Calculated properties

According to r2SCAN, Be6Co6Hf (#71) has a formation energy from the elements of -0.1 eV atom⁻¹.

At the r2SCAN+rVV10 level, sodium hexabromoplatinate (#162) shows a calculated Eg of 1.3 eV.

According to r2SCAN+rVV10, Zr3O4TeS (P4/nmm) has a D_calc of 6.20 g/cc, an E_hull (compound itself excluded from the hull) of 26 meV per atom and an E_coh of 6.88 eV atom⁻¹.

According to r2SCAN, B6ScTiV2 (#38) has a formation energy from the elements of -0.9 eV atom⁻¹.

At the r2SCANh level, LiCaTaS4 (I-4) shows a net magnetic moment μ of 0.0 Bohr magnetons per atom.

According to r2SCAN, YbBi2O4Br (P4/mmm) has a D_calc of 8.89 g/cc, an E_hull (compound itself excluded from the hull) of -62 meV per atom and an E_coh of 4.45 eV atom⁻¹.

At the PBEsol+DMFT at 600 K, paramagnetic level, CoGa2Se4 (#82) (double counting: following, kelvin: 600) shows a paramagnetic DFT+DMFT gap of 1.7 eV, a maximum persistent local magnetic moment along one axis in the paramagnetic state (DMFT) of 2.8 Bohr magnetons and a max. local √⟨m_z²⟩ (DMFT) of 2.86 Bohr magnetons.

At the r2SCAN level, MgMn3O12Ti3Zn (#146) (remark: the magnetic order is undecided) shows a largest atom-resolved magnetic moment of 4.03 Bohr magnetons, a saturation magnetic polarisation Js of 0.17 T and a FM stabilisation energy against the most favourable competing order of -38.9 meV per magnetic atom.

According to HSE06, I3Ra5SbSn (#8) has a calculated Eg of 0.5 eV.

According to r2SCAN, BaAu2O4 (I41/a) has a shear modulus μ of 34 GPa and a Young's modulus E of 92 GPa.

According to r2SCAN, RhSi2SrTc (#129) has a shear modulus μ of 63 GPa and a Young's modulus E of 152 GPa.

At the HSE06 under pressure (with r2SCAN's cells and pressures) level, antifluorite disodium telluride shows a dE_g/d(ln V) (HSE06) of -2.95 eV and a change in the lowest direct HSE06 energy gap per unit volumetric strain of -2.95 eV.

According to r2SCAN, LuCu5S4 (Pmn21) has a net magnetic moment μ of 0.0 Bohr magnetons per atom.

According to r2SCAN+U, AlB2MoO6 (#148) has a shear modulus μ of 117.2 GPa and a Young's modulus E of 296 GPa.

According to r2SCAN, CaFe3O6 (#12) has a formation energy from the elements of -1.9 eV atom⁻¹.

At the HSE06 level, lithium cyanate (#160) shows a formation energy from the elements of -1.0 eV atom⁻¹.

At the r2SCAN+rVV10 level, AsSb2Se2 (#12) shows a formation energy from the elements of -0.2 eV atom⁻¹.

At the r2SCAN level, UBC (Cmcm) shows a D_calc of 11.88 g/cc, an E_hull (compound itself excluded from the hull) of -43 meV per atom, an E_coh of 6.95 eV atom⁻¹ and a Fermi-level density of states of 0.73 per eV per atom.

According to r2SCAN, Gd2NiPt (#225) has an average volume per atom of 21 Å3/atom.

At the r2SCAN level, VMnAs (Amm2) shows a formation energy from the elements of -0.4 eV atom⁻¹.

At the r2SCAN with spin-orbit coupling, self-consistent level, Ba2MnO6Te (#225) shows a MAE per unit volume K in r2SCAN with self-consistent spin-orbit coupling of -0.08 MJ/m³ and a self-consistent r2SCAN magnetic anisotropy energy per magnetic atom of -0.068 meV.

At the r2SCAN with spin-orbit coupling level, Bi2F8Hg (#12) shows a r2SCAN spin splitting at the valence band maximum of 0.000 meV, an αR (VBM, r2SCAN) of 0.00 eV Å, a CBM spin splitting (r2SCAN) of 0.000 meV, a CBM Rashba splitting parameter calculated with r²SCAN of 0.00 eV Å and a valley splitting Δv of the valence band edge at the r²SCAN level of 0.000 meV.

According to r2SCAN+rVV10, CoKP (#129) has a D_calc of 2.97 g/cc, an E_hull (compound itself excluded from the hull) of -4 meV per atom, an E_coh of 3.64 eV atom⁻¹ and a Fermi-level density of states of 0.51 per eV per atom.

According to PBE, CFe2NdSi (#63) (remark: 4f levels left out) has a calculated Eg of 0.0 eV.

At the r2SCAN level, CoHfP (#216) shows a formation energy from the elements of -0.9 eV atom⁻¹.

According to r2SCAN, BiPmRh4 (#216) has a formation energy from the elements of -0.4 eV atom⁻¹.

At the r2SCAN+rVV10 level, Cl3CsIn (#148) shows a D_calc of 3.64 g/cc, an E_hull (compound itself excluded from the hull) of 29 meV per atom and an E_coh of 3.26 eV atom⁻¹.

According to r2SCAN+rVV10, Mn2PtAl2 (C2/m) has a net magnetic moment μ of 0.0 Bohr magnetons per atom.

At the PBE level, YRh2Sn (Fm-3m) shows a calculated Eg of 0.0 eV.

At the r2SCAN level, strontium monoaluminate (#62) shows a formation energy from the elements of -3.2 eV atom⁻¹. In experiments on SrAl2O4 (α, P21), the formation enthalpy is -2338.9 kJ/mol (298 K).

According to r2SCAN, Au3K2Si2 (#166) has a formation energy from the elements of -0.3 eV atom⁻¹.

According to r2SCANh, gallium orthotantalate (#109) has a formation energy from the elements of -2.7 eV atom⁻¹.